Simulation summary

| formula | method | shortest bond from adsorbate Pt to surface Si [Å] | shortest bond from adsorbate Pt to surface Pt [Å] | longest Pt-C bond length within the adsorbate [Å] | C-H bond length within the adsorbate [Å] | C-O bond length within the adsorbate [Å] |
|---|---|---|---|---|---|---|
| Pt(CH3)(CO)2* on Si-terminated PtSi(011) (setting with b < a < c) | rev-vdW-DF2 | 2.50 | 3.07 | 2.19 | 1.09 | 1.15 |